r2SCAN run on P atom on the Ge dangling-bond site, back-bonded to two Ge and one O, near the GeO2/Ge(001) interface, located in Ge, interface 1 at a distance of 0.8 Å (remark: one site in one model; not checked against measurements) finished: passivation reaction energy (negative if exothermic) exchanging atoms with black P and Ge (Fermi level at mid-gap of Ge) = -0.54 eV